## symmetric Σ17 (530)[001] tilt boundary in bcc Mo with B atoms at the interface, boundary loaded with 1.15 solute atoms per nm²
RPBE results
remark: the same calculation in r2SCAN missed its lab check
segregation energy at the most favorable segregation site, referenced to the lowest-energy bulk Mo site (negative means segregation is favorable): -2.95 eV